Calculated properties

Formula; Case; Method; Remark; Forward barrier, highest climb from a minimum to a saddle point [eV]; Transition-state energy relative to the separated reactants [eV]; Activation energy of the reverse step, largest rise from a minimum to a saddle [eV]
non-crystalline SiO₂ with 4.1 surface OH per nm²; reaction O-H* + SiH3(NMe2) → O-SiH3* + HNMe2 (first ligand exchange), 1.45 nm² cell; RPBE//r2SCAN+rVV10; "r2SCAN+rVV10 missed its lab check on barriers; a lower path may exist; one patch of a glass that a learned potential made"; 0.34; 0.13; 0.54